Computed values

- Rb3NbO4 (I-42m, tetragonal), (100) plane strained biaxially by +1.5%: DFT (PBEsol) hole effective mass (harmonic mean over directions) 3.431 m0, E_strain 1.113 meV per atom, average in-plane normal stress (+ tensile, − compressive) 0.532 GPa
- Mg2TeO5 (C2/c, monoclinic): mTASK (remark: doubtful) hole effective mass (harmonic mean over directions) 3.200 m0
- MgCu2TiTe4 (I-42m, tetragonal): WC hole effective mass (harmonic mean over directions) 0.649 m0, C11 66.63 GPa, C12 52.90 GPa, C13 48.52 GPa, C33 64.62 GPa
- C10H4N4S4 (P21/c, monoclinic), P = 4 GPa: r2SCAN+rVV10 (remark: doubtful) hole effective mass (harmonic mean over directions) 0.790 m0